Task: estimate the r2SCAN+rVV10 result for the reaction B-O + NH3 → B-NH2 + H-O of one molecule with one B-O bond in borophosphosilicate glass with three B and two P to 14 Si (modelled as Si28B6P4O75) (at one 1.36 Å bond picked for a low product, with the attacked B bonded to 3 O, and the leaving O to 1 B and 1 Si at an angle of 149° to the bond) (remark: the glass is a bond-switching model).
Answer: zero-point correction to the energy of the molecule beside the bond before it reacts (relative to the free gas and the empty glass) 0.16 eV and zero-point correction to the transition-state energy (relative to the free gas and the empty glass) 0.03 eV

Q: What does r2SCAN+rVV10 give for the reaction Si-N + HF → Si-F + H-N of one molecule with one Si-N bond in non-crystalline SiOCN with 11 atom % H (represented by Si40O40N18C10H14) (single site picked for low TS energy, d(Si–N) = 1.73 Å, attacked Si coordination 2 O + 1 N + 1 C, leaving N coordination 3 Si, ∠Si–N–Si = 107° and 135° from that bond) (remark: the glass is a bond-switching model)?
A: The zero-point correction to the energy of the molecule beside the bond before it reacts (relative to the free gas and the empty glass) is 0.07 eV.

Q: What does r2SCAN+rVV10 give for the reaction Si-O + H2O → Si-OH + H-O of one molecule with one Si-O bond in Si2N2O with an amorphous structure (scission of one 1.63 Å bond chosen for its low-lying transition state, with 3 O and 1 N around the attacked silicon and 2 Si subtending 120° at the leaving oxygen) (remark: a learned potential made the glass)?
A: The zero-point correction to the energy of the molecule beside the bond before it reacts (relative to the free gas and the empty glass) is 0.12 eV.

Q: What does r2SCAN+rVV10 give for the reaction Si-O + H2O → Si-OH + H-O of one molecule with one Si-O bond in fluorosilicate glass (SiOF) with 7% F (modelled as Si36F8O68) (at one 1.62 Å bond picked as typical, with the attacked Si bonded to 4 O, and the leaving O to 2 Si at an angle of 135° to the bond) (remark: the glass is a bond-switching model)?
A: The zero-point correction to the energy of the molecule beside the bond before it reacts (relative to the free gas and the empty glass) is 0.06 eV, the zero-point correction to the transition-state energy (relative to the free gas and the empty glass) is -0.01 eV and the zero-point correction to the reaction energy (from the free gas and the empty glass) is 0.10 eV.

Task: estimate the r2SCAN+rVV10 result for the reaction Si-O + H2S → Si-SH + H-O of one molecule with one Si-O bond in organosilica glass (SiCOH) with Si:CH3 = 3:2 (model composition Si27C18O45H54) (one typical bond, r = 1.63 Å, θ(Si–O–Si) = 148°, nearest neighbors of attacked Si: 3 O and 1 C, of leaving O: 2 Si) (remark: the glass is a bond-switching model).
Answer: zero-point correction to the energy of the molecule beside the bond before it reacts (relative to the free gas and the empty glass) 0.07 eV and zero-point correction to the reaction energy (from the free gas and the empty glass) 0.13 eV

Q: What does r2SCAN+rVV10 give for the reaction Hf-O + HCl → Hf-Cl + H-O of one molecule with one Hf-O bond in amorphous HfSiO4 (at one 1.99 Å bond picked for a low transition state, with the attacked Hf bonded to 5 O, and the leaving O to 1 Si and 1 Hf at an angle of 109° to the bond) (remark: a learned potential made the glass)?
A: The zero-point correction to the energy of the molecule beside the bond before it reacts (relative to the free gas and the empty glass) is 0.06 eV.

Q: What does r2SCAN+rVV10 give for the reaction Si-C + NH3 → Si-NH2 + H-C of one molecule with one Si-C bond in amorphous hydrogenated silicon carbide (a-SiC:H) containing 42 at.% hydrogen (Si40C44H60 model) (single typical site, bond length 1.88 Å, first shell of target Si: 4 C, of leaving C: 2 H and 2 Si, angles to the bond at C: 107°, 108°, 111°) (remark: the glass is a bond-switching model)?
A: The zero-point correction to the energy of the molecule beside the bond before it reacts (relative to the free gas and the empty glass) is 0.05 eV, the zero-point correction to the transition-state energy (relative to the free gas and the empty glass) is 0.08 eV and the zero-point correction to the reaction energy (from the free gas and the empty glass) is 0.14 eV.

Task: estimate the r2SCAN+rVV10 result for the reaction Ge-O + H2 → Ge-H + H-O of one molecule with one Ge-O bond in GeO2 with an amorphous structure (for one representative 1.74 Å Ge–O bond, attacked Ge coordinated by 4 O, leaving O by 2 Ge, Ge–O–Ge angle 126°) (remark: a learned potential made the glass).
Answer: zero-point correction to the energy of the molecule beside the bond before it reacts (relative to the free gas and the empty glass) 0.07 eV

Q: What does r2SCAN+rVV10 give for the reaction Si-O + H2S → Si-SH + H-O of one molecule with one Si-O bond in amorphous SiO2 (at one 1.62 Å bond picked as typical, with the attacked Si bonded to 4 O, and the leaving O to 2 Si at an angle of 142° to the bond) (remark: a learned potential made the glass)?
A: The zero-point correction to the energy of the molecule beside the bond before it reacts (relative to the free gas and the empty glass) is 0.07 eV, the zero-point correction to the transition-state energy (relative to the free gas and the empty glass) is 0.02 eV and the zero-point correction to the reaction energy (from the free gas and the empty glass) is 0.14 eV.

Task: estimate the r2SCAN+rVV10 result for the reaction Si-OH + H2 → Si-H + H2O of one molecule with one Si-OH bond in amorphous SiO2 network averaging 1/6 OH group per Si atom (model stoichiometry Si36O75H6) (for one reaction site picked to give a low-energy transition state, where O joining 1 H and 1 Si at 118° is displaced from Si bonded to 4 O, breaking a 1.62 Å bond) (remark: the glass is a bond-switching model).
Answer: zero-point correction to the energy of the molecule beside the bond before it reacts (relative to the free gas and the empty glass) 0.10 eV, zero-point correction to the transition-state energy (relative to the free gas and the empty glass) 0.12 eV and zero-point correction to the reaction energy (from the free gas and the empty glass, with the by-product removed to the gas) 0.16 eV

Task: estimate the r2SCAN+rVV10 result for the reaction Si-O + HF → Si-F + H-O of one molecule with one Si-O bond in Si4O5N2 with an amorphous structure (at one 1.65 Å bond selected for a low product energy, attacked Si coordinated by 2 O and 2 N, leaving O by 2 Si, Si–O–Si angle 91°) (remark: a learned potential made the glass).
Answer: zero-point correction to the energy of the molecule beside the bond before it reacts (relative to the free gas and the empty glass) 0.08 eV

Q: What does r2SCAN+rVV10 give for the reaction Si-O + H2 → Si-H + H-O of one molecule with one Si-O bond in phosphosilicate glass with one P to eight Si (modelled as Si32P4O74) (at one 1.63 Å bond picked for a low transition state, with the attacked Si bonded to 4 O, and the leaving O to 2 Si at an angle of 132° to the bond) (remark: the glass is a bond-switching model)?
A: The zero-point correction to the energy of the molecule beside the bond before it reacts (relative to the free gas and the empty glass) is 0.07 eV, the zero-point correction to the transition-state energy (relative to the free gas and the empty glass) is 0.12 eV and the zero-point correction to the reaction energy (from the free gas and the empty glass) is 0.24 eV.

Q: What does r2SCAN+rVV10 give for the reaction Si-O + NH3 → Si-NH2 + H-O of one molecule with one Si-O bond in a-SiOₓ (x = 1.75, Si40O70 model) (one typical 1.63 Å bond, attacked Si coordination: 3 O + 1 Si, leaving O coordination: 2 Si, angle at leaving O: 147°) (remark: the glass is a bond-switching model; other bonds change too)?
A: The zero-point correction to the energy of the molecule beside the bond before it reacts (relative to the free gas and the empty glass) is 0.17 eV.

Q: What does r2SCAN+rVV10 give for the reaction Si-O + HF → Si-F + H-O of one molecule with one Si-O bond in H-free a-SiO_xC_y with 9 at.% C (cell composition Si42C10O64) (one typical bond, r = 1.6 Å, θ(Si–O–Si) = 131°, nearest neighbors of attacked Si: 3 O and 1 C, of leaving O: 2 Si) (remark: the glass is a bond-switching model)?
A: The zero-point correction to the energy of the molecule beside the bond before it reacts (relative to the free gas and the empty glass) is 0.07 eV.

Q: What does r2SCAN+rVV10 give for the reaction Si-CH3 + HBr → Si-Br + CH4 of one molecule with one Si-CH3 bond in a-SiCN:H with 39 at.% H (modeled as Si36N22C28H54) (single representative site, Si-C length 1.87 Å, attacked Si coordination 1 H + 3 C, leaving C coordination 3 H + 1 Si, angles at C of 105, 113 and 114 deg to the bond) (remark: the glass is a bond-switching model)?
A: The zero-point correction to the energy of the molecule beside the bond before it reacts (relative to the free gas and the empty glass) is 0.04 eV and the zero-point correction to the reaction energy (from the free gas and the empty glass, with the by-product removed to the gas) is 0.07 eV.

Q: What does r2SCAN+rVV10 give for the reaction Si-H + HF → Si-F + H2 of one molecule with one Si-H bond in hydrogenated amorphous silicon, with 10% H (modelled as H12Si108) (at one 1.5 Å bond picked for a low product, with the attacked Si bonded to 1 H and 3 Si, and the leaving H to 1 Si) (remark: a learned potential made the glass; some cells of the glass have a lower form)?
A: The zero-point correction to the energy of the molecule beside the bond before it reacts (relative to the free gas and the empty glass) is 0.04 eV, the zero-point correction to the transition-state energy (relative to the free gas and the empty glass) is -0.05 eV and the zero-point correction to the reaction energy (from the free gas and the empty glass, with the by-product removed to the gas) is -0.12 eV.

Task: estimate the r2SCAN+rVV10 result for the reaction Si-N + HF → Si-F + H-N of one molecule with one Si-N bond in hydrogenated amorphous silicon nitride (SiN:H) with 20% H (modelled as Si44N62H26) (at one 1.76 Å bond picked as typical, with the attacked Si bonded to 4 N, and the leaving N to 1 H and 2 Si at angles of 103° and 121° to the bond) (remark: the glass is a bond-switching model).
Answer: zero-point correction to the energy of the molecule beside the bond before it reacts (relative to the free gas and the empty glass) 0.07 eV

Task: estimate the r2SCAN+rVV10 result for the reaction Si-O + H2O → Si-OH + H-O of one molecule with one Si-O bond in amorphous Al2SiO5 (at one 1.61 Å bond picked for a low product, with the attacked Si bonded to 4 O, and the leaving O to 1 Si and 1 Al at an angle of 113° to the bond) (remark: a learned potential made the glass; other bonds change too).
Answer: zero-point correction to the energy of the molecule beside the bond before it reacts (relative to the free gas and the empty glass) 0.12 eV and zero-point correction to the reaction energy (from the free gas and the empty glass) 0.08 eV

Q: What does r2SCAN+rVV10 give for the reaction Si-N + NH3 → Si-NH2 + H-N of one molecule with one Si-N bond in Si3N4 with an amorphous structure (one representative bond, d(Si–N) = 1.74 Å, forming ∠Si–N–Si = 118° and 124°, attacked Si bound to 4 N, leaving N to 3 Si) (remark: a learned potential made the glass; other bonds change too)?
A: The zero-point correction to the energy of the molecule beside the bond before it reacts (relative to the free gas and the empty glass) is 0.17 eV.

Task: estimate the r2SCAN+rVV10 result for the reaction Hf-O + H2 → Hf-H + H-O of one molecule with one Hf-O bond in HfO2 with an amorphous structure (one typical site with d(Hf–O) = 2.17 Å, CN(attacked Hf) = 7 O, CN(leaving O) = 4 Hf, ∠Hf–O–Hf = 101°, 106° and 130° to this bond) (remark: a learned potential made the glass).
Answer: zero-point correction to the energy of the molecule beside the bond before it reacts (relative to the free gas and the empty glass) 0.17 eV

Q: What does r2SCAN+rVV10 give for the reaction Si-O + H2O → Si-OH + H-O of one molecule with one Si-O bond in methylated silica glass (SiCOH) with equal numbers of methyl groups and Si atoms (simulation cell Si22C22O33H66) (for cleavage of one 1.65 Å bond chosen for its low transition- and final-state energies, with attack on Si bound to 3 O and 1 C, the leaving O bridging 2 Si at 128°) (remark: the glass is a bond-switching model)?
A: The zero-point correction to the energy of the molecule beside the bond before it reacts (relative to the free gas and the empty glass) is 0.09 eV, the zero-point correction to the transition-state energy (relative to the free gas and the empty glass) is 0.00 eV and the zero-point correction to the reaction energy (from the free gas and the empty glass) is 0.10 eV.

Task: estimate the r2SCAN+rVV10 result for the reaction Si-H + H2O → Si-OH + H2 of one molecule with one Si-H bond in a-SiCN:H with 21 at.% H (modeled as Si46N32C26H28) (at one 1.49 Å bond picked for a low transition state and for a low product, with the attacked Si bonded to 1 H and 3 N, and the leaving H to 1 Si) (remark: the glass is a bond-switching model; this glass's gap and easiest reactions may be those of defects).
Answer: zero-point correction to the energy of the molecule beside the bond before it reacts (relative to the free gas and the empty glass) 0.08 eV, zero-point correction to the transition-state energy (relative to the free gas and the empty glass) -0.02 eV and zero-point correction to the reaction energy (from the free gas and the empty glass, with the by-product removed to the gas) -0.14 eV

Q: What does r2SCAN+rVV10 give for the reaction Y-O + H2O → Y-OH + H-O of one molecule with one Y-O bond in amorphous Y2Si2O7 (at one 2.32 Å bond picked for a low transition state, with the attacked Y bonded to 8 O, and the leaving O to 1 Si and 2 Y at angles of 100° and 163° to the bond) (remark: a learned potential made the glass; other bonds change too)?
A: The zero-point correction to the energy of the molecule beside the bond before it reacts (relative to the free gas and the empty glass) is 0.13 eV.

Task: estimate the r2SCAN+rVV10 result for the reaction Hf-O + H2O → Hf-OH + H-O of one molecule with one Hf-O bond in Hf2Si2O5N2 with an amorphous structure (one representative scissile bond of 2.36 Å making angles of 91° and 124° at O, first shells: 6 O and 1 N around the attacked Hf, 3 Hf around the leaving O) (remark: a learned potential made the glass).
Answer: zero-point correction to the energy of the molecule beside the bond before it reacts (relative to the free gas and the empty glass) 0.13 eV

Task: estimate the r2SCAN+rVV10 result for the reaction Ta-O + NH3 → Ta-NH2 + H-O of one molecule with one Ta-O bond in Ta2O5 with an amorphous structure (scission of one 1.92 Å bond chosen for its low-energy product, with 5 O around the attacked tantalum and 2 Ta subtending 153° at the leaving oxygen) (remark: a learned potential made the glass).
Answer: zero-point correction to the energy of the molecule beside the bond before it reacts (relative to the free gas and the empty glass) 0.16 eV

Q: What does r2SCAN+rVV10 give for the reaction Zr-O + H2 → Zr-H + H-O of one molecule with one Zr-O bond in ZrO2 with an amorphous structure (one representative bond, d(Zr–O) = 2.13 Å, forming ∠Zr–O–Zr = 110° and 143°, attacked Zr bound to 6 O, leaving O to 3 Zr) (remark: a learned potential made the glass; other bonds change too)?
A: The zero-point correction to the energy of the molecule beside the bond before it reacts (relative to the free gas and the empty glass) is 0.22 eV.

Q: What does r2SCAN+rVV10 give for the reaction Se-Se + HF → Se-F + H-Se of one molecule with one Se-Se bond in GeSe2 with an amorphous structure (at one 2.31 Å bond picked as typical, with the attacked Se bonded to 1 Se and 1 Ge, and the leaving Se to 1 Se and 1 Ge at an angle of 100° to the bond) (remark: a learned potential made the glass)?
A: The zero-point correction to the energy of the molecule beside the bond before it reacts (relative to the free gas and the empty glass) is 0.04 eV.

Q: What does r2SCAN+rVV10 give for the reaction As-Se + H2O → As-OH + H-Se of one molecule with one As-Se bond in As2Se3 with an amorphous structure (at one 2.4 Å bond picked as typical, with the attacked As bonded to 3 Se, and the leaving Se to 1 Se and 1 As at an angle of 97° to the bond) (remark: a learned potential made the glass)?
A: The zero-point correction to the energy of the molecule beside the bond before it reacts (relative to the free gas and the empty glass) is 0.06 eV, the zero-point correction to the transition-state energy (relative to the free gas and the empty glass) is -0.06 eV and the zero-point correction to the reaction energy (from the free gas and the empty glass) is -0.01 eV.

Task: estimate the r2SCAN+rVV10 result for the reaction B-C + H2 → B-H + H-C of one molecule with one B-C bond in non-crystalline SiBCN with 8 atom % H (represented by Si28B24N54C8H10) (for one typical 1.61 Å bond joining the target B (neighbors: 2 N, 1 C) to the leaving C (neighbors: 1 B, 3 Si, angles to this bond 102°, 110° and 132°)) (remark: the glass is a bond-switching model; this glass's gap and easiest reactions may be those of defects).
Answer: zero-point correction to the energy of the molecule beside the bond before it reacts (relative to the free gas and the empty glass) 0.04 eV and zero-point correction to the reaction energy (from the free gas and the empty glass) 0.28 eV

Task: estimate the r2SCAN+rVV10 result for the reaction Si-O + H2O → Si-OH + H-O of one molecule with one Si-O bond in amorphous Zn2SiO4 (at one 1.6 Å bond picked for a low transition state, with the attacked Si bonded to 4 O, and the leaving O to 1 Si and 1 Zn at an angle of 109° to the bond) (remark: a learned potential made the glass; other bonds change too).
Answer: zero-point correction to the energy of the molecule beside the bond before it reacts (relative to the free gas and the empty glass) 0.12 eV and zero-point correction to the reaction energy (from the free gas and the empty glass) 0.12 eV

Q: What does r2SCAN+rVV10 give for the reaction B-O + H2O → B-OH + H-O of one molecule with one B-O bond in boron-doped amorphous silica (4 B per 15 Si, Si30B8O72 supercell) (for cleavage of an individual 1.36 Å B–O bond chosen for a low-lying transition state, target B bearing 3 O, departing O shared by 1 B and 1 Si, bridging angle 141°) (remark: the glass is a bond-switching model)?
A: The zero-point correction to the energy of the molecule beside the bond before it reacts (relative to the free gas and the empty glass) is 0.12 eV, the zero-point correction to the transition-state energy (relative to the free gas and the empty glass) is 0.00 eV and the zero-point correction to the reaction energy (from the free gas and the empty glass) is 0.10 eV.

Task: estimate the r2SCAN+rVV10 result for the reaction Mg-O + H2O → Mg-OH + H-O of one molecule with one Mg-O bond in amorphous MgSiO3 (at one 1.97 Å bond picked for a low transition state and for a low product, with the attacked Mg bonded to 4 O, and the leaving O to 1 Si and 2 Mg at angles of 91° and 141° to the bond) (remark: a learned potential made the glass; other bonds change too).
Answer: zero-point correction to the energy of the molecule beside the bond before it reacts (relative to the free gas and the empty glass) 0.08 eV